* SrTiIrO6 (P312): r2SCAN (remark: the magnetic order is undecided) maximum on-site magnetic moment 1.14 μ_B, magnetisation μ_0M 0.00 T
* LaVAl2 (R-3m): r2SCAN mean atomic volume 23.9 Å^3/atom
* MnF2 (Fd-3m, No. 227): r2SCAN+U mass density 1.60 g/cm³; vs experimental value: MnF2 (P42/mnm): density = 3.98 g/cm³ (single crystal)
* CuMn(CO3)2 (P-1, No. 2): the RPA on the spins' coupling (on r2SCAN+U's orbitals) energy of antiparallel relative to parallel spins in the random phase approximation -13 meV per magnetic atom
* Ni2In2O5 (P-1, No. 2): r2SCAN+U maximum on-site magnetic moment 1.67 μ_B, magnetisation μ_0M 0.00 T, ferromagnetic stabilization energy relative to the lowest competing magnetic order -73 meV per magnetic atom
* ErH2(BH4) (I4/mmm, No. 139): r2SCAN+rVV10 (remark: 4f moments left out) total magnetic moment per atom 0.00 μB/atom
* Fe5Co3Ni2 (R-3m, No. 166), double counting: fixed, bands: pbesol, kelvin: 600: PBEsol+DMFT at 600 K with a fixed double counting share of the density of states projected onto magnetic ions at the poorer gap edge in dynamical mean-field theory (0 if there is no gap or a wide band sets it) 0.00 %, DMFT lasting moment m averaged over the Fe sites 2.46 μ_B
* Ba3Mg2O5 (Cmc21), no spin: r2SCAN+U mass density 5.03 g/cm³
* RuNb2O5 (P-1, No. 2): r2SCAN mean atomic volume 14.0 Å^3/atom
* Ca2RuIn (Immm, No. 71): r2SCAN total magnetic moment per atom 0.00 μB/atom
* BaAlRhO4 (P3): r2SCAN mass density 4.93 g/cm³, E_compound − E_competing phases 125 meV/atom, cohesive energy E_c 5.53 eV per atom, electronic density of states at the Fermi level N(E_F) 0.26 per eV per atom
* LaGa2P3 (Cmc2_1, No. 36): r2SCAN+rVV10 formation energy from the elements -0.74 eV per atom